DFT results

Crystal & Case & Functional & Remark & Result \\
\hline
amorphous InGaZnO4 (cooled at 3 K/ps) & Ga atom (bonded to 4 O at 1.82 to 1.85 Å), defect-free, quenched sample 3 & r2SCAN with semicore states & such values missed their lab check; a learned potential made the glass; the sign means little, as η is near 1 & C_Q(⁷¹Ga) -10.3 MHz \\
amorphous Ga₂O₃ (a-Ga₂O₃) & Ga atom (bonded to 5 O; 3.36 Å from the defect) at an O vacancy holding two H (charge 0; as two H on metals; the missing O was bonded to 4 Ga; nearest metals Ga at 1.8 Å, Ga at 2.1 Å, Ga at 2.2 Å, Ga at 2.3 Å and Ga at 3.2 Å) & HSE06 on r2SCAN geometries & such values missed their lab check; a learned potential made the glass & C_Q(⁷¹Ga) -16.0 MHz \\
amorphous indium gallium zinc oxide with an atomic ratio of In:Ga:Zn = 1:3:2 & Ga atom (with a share of the trapped electrons; neighbours O at 1.94, 1.97 and 1.98 Å; nearest metal Zn at 2.46 Å; 1.47 Å from the defect) at an O vacancy (charge 0; the missing O was bonded to 1 In, 1 Ga and 2 Zn; nearest metals Ga at 1.5 Å, Zn at 1.5 Å, Zn at 2.3 Å, In at 2.7 Å and Ga at 3.4 Å) & r²SCAN & such values missed their lab check; a learned potential made the glass & C_Q(⁷¹Ga) -26.1 MHz; asymmetry parameter η of the electric field gradient tensor 0.43 \\
amorphous Ga-Zn oxide (Ga:Zn = 1:1) & Ga atom (with a share of the trapped electrons; neighbours O at 1.84, 1.85 and 1.98 Å; nearest metal Ga at 2.51 Å; 1.45 Å from the defect) at an O vacancy (charge 0; the missing O was bonded to 2 Ga and 2 Zn; nearest metals Ga at 1.4 Å, Ga at 1.6 Å, Zn at 2.3 Å, Zn at 2.8 Å and Zn at 2.9 Å) & LAK on r2SCAN geometries & such values missed their lab check; a learned potential made the glass & C_Q(⁷¹Ga) 20.1 MHz; asymmetry parameter η of the electric field gradient tensor 0.62 \\